Computed values

[r2SCAN] tetragonal Al5CuMo2 (space group P4/mmm), (112)-oriented surface: F adsorption energy (r2SCAN) = -1.534 eV
[r2SCAN] orthorhombic B4Ta2Zr (space group Immm), (112)-oriented surface: F adsorption energy (r2SCAN) = -2.037 eV
[r2SCAN] cubic Co4NbZr (space group F-43m), (111)-oriented surface: F adsorption energy (r2SCAN) = -2.408 eV
[r2SCAN] tetragonal Al4Fe3 (space group I4/mmm), (001)-oriented surface: F adsorption energy (r2SCAN) = -2.175 eV
[r2SCAN] rhombohedral C3Ta4 (space group R3m) (remark: −1.93 eV on another face): F adsorption energy (r2SCAN) = -2.366 eV
[r2SCAN] orthorhombic CGaNb3 (space group Cmcm), (130)-oriented surface: F adsorption energy (r2SCAN) = -2.232 eV
[r2SCAN] monoclinic HfNiPZr (space group P21/m), (001)-oriented surface, slab: large: F adsorption energy (r2SCAN) = -3.191 eV
[r2SCAN] rock-salt NbC (space group Fm-3m), (100) surface: F adsorption energy (r2SCAN) = -1.294 eV